Computed values

Crystal  Symmetry  System  Method  Remark  Surface energy [J/m²]
cubic MgTiIrAl  F-43m  (110) face, 17.5 Å slab  r2SCAN+SOC  -  1.92
cubic CsInBr3  Fm-3m  (110) face, 8.0 Å slab  HISS  doubtful: it includes the strain energy of another functional's geometry  0.08
hexagonal CoCuSn2  P-6m2  (11-20) face, 6.0 Å slab  HSE12s  doubtful: it includes the strain energy of another functional's geometry  0.00
monoclinic CuSn2GaO4  C2/m  (100) face, 5.6 Å slab  mBEEF  doubtful: it includes the strain energy of another functional's geometry  0.17